DFT results

V_O + N near the interface of a-HfO$_2$ on a-In$_3$GaZn$_2$O$_8$, a-In$_3$GaZn$_2$O$_8$ side of interface 1, d = 0.5 Å by HISS (remark: one site in one model; shallow levels aren't counted; includes a wider rearrangement of the stack) => stable charge state q at E$_F$ = E$_V$ (amorphous In$_3$GaZn$_2$O$_8$) 4 e, charge state of lowest formation energy at the conduction band minimum of amorphous In$_3$GaZn$_2$O$_8$ -1 e